Simulation summary

Task: estimate the DFT (r2SCAN) result for KBiSSe in R3m (R3m order with 50% unlike pairs).
Answer: reciprocal of the direction-averaged inverse hole effective mass 1.558 m_e and ΔE relative to the R3m ordered structure (33% unlike pairs) 0.518 meV per atom